crystal, symmetry, case, method, remark, result
hexagonal Co-Ni compound Co3Ni, P63/mmc, -, PBEsol, -, atomic volume 10.3 A^3/atom
BaMoPO6, P312, -, HSE06, -, calculated VBM–CBM gap 2.29 eV
cubic lead manganese tungsten oxide (Pb2MnWO6), Fm-3m, -, BLYP, -, electronic density of states near the Fermi level (within about 0.2 eV) 0.185 states/eV per atom; spin polarization near the Fermi level 40.00 %; maximum spin magnetic moment on a single atom 4.302 μB
monoclinic C3H9ClSi, P21/m, under +1.8% shear between [001] and [010], rVV10, -, CBM effective mass 0.53 m₀
orthorhombic Mn-Pt-Ni compound MnPt2Ni5, Cmmm, in the unit cell of MnFe2Ni5, PBEsol, -, net magnetization 0.71 Bohr magnetons per atom
rhombohedral Mg-Au-Sn compound Mg4Au3Sn, R-3m, -, PBEsol, -, electronic density of states near the Fermi level (within about 0.2 eV) 0.304 states/eV per atom
Zn4O3S, I-42m, -0.8% uniaxial strain along [110], HSE06, -, avg. transverse strain ε_T 0.361 %
hexagonal Fe-Co-Pt compound FeCoPt, P63/mmc, -, PBEsol+DMFT, -, largest long-lived d-shell local moment in the paramagnetic state 2.526 μB; largest equal-time local magnetic moment of any d shell 2.764 μB
hexagonal BiBr2I, P63/mmc, -, r2SCAN, -, D_calc 5.937 g/cm³; average nearest-neighbor distance ⟨d_NN⟩ 3.150 Å; unit cell dimension a 3.800 Å; unit cell dimension c 22.18 Å; mean distance d_avg of the 6 nearest atoms from the Bi site 3.066 Å
orthorhombic ordered Ga0.5In0.5P0.5As0.5, Ima2, -, optB88-vdW, -, formation enthalpy -0.28 eV atom⁻¹
KPF6, R-3, +3.6% shear strain between [0001] and [11-20], v2-sregTM, doubtful: the cell may not be fully relaxed, calculated VBM–CBM gap 7.68 eV
monoclinic platinum molybdenum selenide (PtMoSe4), C2/m, -, rVV10, without LO-TO splitting, top zone-centre optical mode 224 cm-1
SrCaNI, R-3m, -, r2SCAN, -, atomic volume 24.9 A^3/atom
InSiS3, P-31m, "+3% uniaxial strain along [1-100], other dimensions held", LDA, -, calculated smallest valence-to-conduction band gap at the same k-point 1.737 eV
cubic uranium rhodium antimonide (URhSb), F-43m, -, r2SCAN, -, K_0 124 GPa
orthorhombic ordered Mg0.25Zn0.75O, Pmc21, under +1.5% shear between [010] and [001], r2SCAN+D4, -, CBM effective mass 0.25 m₀